TPSS predicts that trigonal Sn3Si5GeC9 (P31m) (remark: doubtful: it includes the strain energy of another functional's geometry) has a ΔH_mix relative to SnSi2C3 (P3m1) and SnGe2C3 (P3m1) of -1.258 meV per atom.